DFT results

Calculations on the (100) face of anhydrite II (CaO4S) (10.5 Å thick) with PBEsol+D3(BJ) (remark: doubtful: it includes the strain energy of another functional's geometry) yield a surface energy of 0.5 J/m².

With DFT-r2SCAN, we obtain for the CN3Ti4 (11-20) surface (R-3m, no. 166) (7.5 Å thick) a surface energy of 3.2 J/m².

With PET-OMat-S (machine-learned potential), we obtain for the B1 LaP (001) surface (9.1 Å thick) a surface energy of 0.6 J/m².

With DFT-PBE, we obtain for the N5Ta4 (001) surface (I4/m, no. 87) (8.5 Å thick) (remark: doubtful: it includes the strain energy of another functional's geometry) a surface energy of 1.5 J/m².